First-principles data

When Zr2AuAs4 (space group P-4m2, #115) is calculated with PET-OMat-S (machine-learned potential) (remark: without LO-TO splitting), the top zone-centre optical mode is 219 cm-1.
We ran DFT-HSE06 on Sc2VPd3 (space group P2/m, #10) and found that its theoretical band gap is 0.0 eV.
We ran PET-OMAD-S (machine-learned potential) on In2Al3P3As2 (space group R3m) and found that its bulk modulus B is 69 GPa.
We ran DFT-PBEsol on K2AcLaO4 (space group P2/m, #10) and found that its electron effective mass is 0.47 mₑ.